At the rev-vdW-DF2 level, the band of the O-H stretch of OH bonded to Si (2 modes per cell) at the reacting site before the step O-H* + SiMe2(NMe2)2 → O-SiMe(NMe2)2* + CH4 on SiO2 (amorphous, surface OH: 4.1 nm⁻²) (1.5 nm² per periodic cell) (remark: such values missed their lab check in r2SCAN+rVV10; one small patch, and a learned potential made the glass) shows a mean harmonic wavenumber weighted by IR intensity of 3716 cm^-1.